Calculated properties

formula  case  method  remark  result
otherwise hydrogen-covered silicon (001)-(2×1) surface  reaction SiHCl3(g) → SiCl3* + H* (dissociative adsorption) at the two atoms of one dimer (bare Ge and bare Ge), slab model with a 2.36 nm² lateral cell  r2SCAN+rVV10  not checked against measurements  adsorption energy before reaction (negative if bound) -0.35 eV; reaction energy ΔE, separated reactants → product -2.00 eV
β-Si3N4(0001) with 6.0 surface NH2 and 6.0 surface NH species per square nanometre  reaction N-H* + Sn(NMe2)4 → N-Sn(NMe2)3* + HNMe2 (first ligand exchange), slab model with a 1.50 nm² lateral cell  rev-vdW-DF2//r2SCAN+rVV10  not checked against measurements  adsorption energy before reaction (negative if bound) -0.79 eV; net reaction energy including product desorption, from separated reactants to separated products -0.50 eV; ΔE_rxn from the separated reactants to the separated products, at the most favourable site found -0.58 eV; E(adsorbed products) − E(separated reactants), before desorption -0.09 eV
hydroxylated monoclinic ZrO2(-111), with 4.5 bridging OH per nm²  reaction O-H* + InMe3 → O-InMe2* + CH4 (first ligand exchange), simulation box cross-sectional area: 1.33 nm2  rev-vdW-DF2//r2SCAN+rVV10  not checked against measurements; includes a rearrangement of the surface  reactant adsorption energy (negative if bound) -1.07 eV
α-cristobalite SiO2(101) with mixed OSiMe3/OH termination (2.4 and 2.4 nm⁻², respectively)  etch step (*O)Si(CH3)3 + H2O(g) → *OH + Si(CH3)3(OH)(g) (H2O breaking the last Si-O back bond), periodic surface cell, 1.63 nm² in area  r2SCAN+rVV10  not checked against measurements  adsorption energy before reaction (negative if bound) -0.81 eV; reaction energy ΔE = E(separated products) − E(separated reactants) 0.13 eV; energy of the adsorbed products relative to the separated reactants, before desorption -0.74 eV; product desorption energy 0.87 eV
clean Si(001)-(2×1) with one C atom in the nearest equivalent top-layer site not bonded to the reaction site  reaction SiH4(g) → SiH3* + H* (dissociative adsorption) at the two atoms of one dimer (bare Si and bare Si), slab model with a 2.36 nm² lateral cell  r2SCAN+rVV10  not checked against measurements  adsorption energy before reaction (negative if bound) -0.39 eV; reaction energy ΔE, separated reactants → product -2.30 eV
Si(111) covered by 1 ML F (one per top Si atom)  etch step (*Si)3Si• + HCl(g) → (*Si)3SiCl + H(g) (the dangling bond taking Cl from HCl), periodic surface cell, 1.15 nm² in area  HSE06-D3(BJ)//r2SCAN+rVV10  not checked against measurements  adsorption energy before reaction (negative if bound) -0.27 eV; reaction energy ΔE = E(separated products) − E(separated reactants) 0.35 eV; energy of the adsorbed products relative to the separated reactants, before desorption 0.34 eV; product desorption energy 0.01 eV
H-covered InP(001), 2×2 reconstructed  reaction CH3(g) + H* → CH4(g) (abstraction by a radical) at a surface P atom, one H per dimer, 1.39 nm² cell  HSE06-D3(BJ)//r2SCAN+rVV10  not checked against measurements  adsorption energy before reaction (negative if bound) -0.17 eV; net reaction energy including product desorption, from separated reactants to separated products -1.38 eV; E(adsorbed products) − E(separated reactants), before desorption -1.61 eV; desorption energy of the gaseous product 0.23 eV
non-crystalline Al2O3 bearing 7.2 fluorine atoms per nm²  etch step *AlF + HF(g) → *AlF-F + H (on 1 O) (HF splitting its H-F bond), at a site with one Al that starts bonded to F at 1.78, O at 1.80, O at 1.88, O at 1.88 and O at 1.88 Å, 1.11 nm² cell  HSE06-D3(BJ)//r2SCAN+rVV10  not checked against measurements; one patch of a glass that a learned potential made; one site of one small amorphous model; the surface is metastable, as it has a lower form  reactant adsorption energy (negative if bound) -0.90 eV